| Formula | Space group | Case | Functional | Work function φ [eV] |
|---|---|---|---|---|
| Sc-Pd-In compound Sc4PdIn3 | P4/mmm | (110) facet, 9.3 Å film | r2SCAN+D3(BJ) | 3.78 |
| C1 P1 Ru2 Y1 | Cmcm | (100) facet, 5.6 Å film | HSE03 | 4.03 |